Simulation summary

Q: What does RPBE//r²SCAN+rVV10 give for the etch step *NiBr + *Br → NiBr2(g) (the Ni is an adatom, and takes Br from the terrace) on NiAl(110) with 4.3 Br per nm² on the terrace (surface unit cell of 0.92 nm²) (remark: not checked against measurements; a structure isn't fully relaxed)?
A: The reaction energy (to the adsorbed products, before desorption) is -0.01 eV.

Task: estimate the RPBE//rev-vdW-DF2 result for the reaction Ru(cyclo[CCHCHCHCH])* → Ru* + cyclo[CCHCHCHCH]* on Ru/Si-terminated CsCl-type RuSi(110) precovered with 14.4 Si per nm² (0.97 nm² surface supercell) (remark: this method puts whole depositions too far uphill; the surface itself rearranges; the layer rearranges into a higher form than its reference, and a lower one may exist; an adsorbed state may be short-lived).
Answer: reaction energy (each species adsorbed separately) 0.32 eV

Q: What does RPBE//rev-vdW-DF2 give for the loss of one H atom from adsorbed HCHO to the Mo(110) surface, leaving HCO* and H*, at a fluorine precoverage of 10.7 atoms per nm² (1.12 nm² surface supercell) (remark: not checked against measurements; the layer rearranges into a higher form than its reference, and a lower one may exist; the layer has a lower arrangement that the search missed)?
A: The reaction energy (each species adsorbed separately) is -0.45 eV.

Task: estimate the optB88-vdW//rev-vdW-DF2 result for dissociation of adsorbed Si2H6 into 2 SiH3* on Co/Si-terminated CoSi(100) precovered with 4.3 PF3 nm⁻² (1.17 nm² surface supercell) (remark: not checked against measurements).
Answer: reaction energy (each species adsorbed separately) -0.46 eV

Q: What does optB88-vdW//rev-vdW-DF2 give for chlorine-assisted abstraction N2H4* + Cl* → NH2NH* + HCl* on Ir(111) precovered with 7.8 Cl per nm² (1.03 nm² surface supercell) (remark: not checked against measurements; the layer rearranges into a higher form than its reference, and a lower one may exist; the search may have missed a lower arrangement of the layer)?
A: The reaction energy (each species adsorbed separately) is 0.86 eV.

Task: estimate the optB88-vdW//rev-vdW-DF2 result for the conversion of adsorbed NH3 and adsorbed fluorine into adsorbed NH2 and adsorbed HF on Al/Ru-terminated RuAl(110) (remark: not checked against measurements).
Answer: reaction energy (each species adsorbed separately) 1.13 eV

Q: What does rev-vdW-DF2//r²SCAN+rVV10 give for the etch step (*Ge)(*GeF)(*Si)SiF → the surface without it + SiF2(g) (SiF2 leaving, with its neighbour's F; once the site has reacted with 1 F2) on bare Si0.5Ge0.5(100) with buckled dimers (p(2×2)) (1.22 nm² supercell) (remark: not checked against measurements; for the first to leave a perfect terrace; it's only for a move to another site; one random arrangement of the alloy)?
A: The reaction energy (to the adsorbed products, before desorption) is 2.08 eV.

Q: What does optB88-vdW//rev-vdW-DF2 give for Mo(NH2)(PF3)4* dissociation to Mo(PF3)4* + NH2* on β-Mo2N(001) (Mo/N termination) (remark: this method puts whole depositions too far uphill)?
A: The reaction energy (each species adsorbed separately) is -0.10 eV.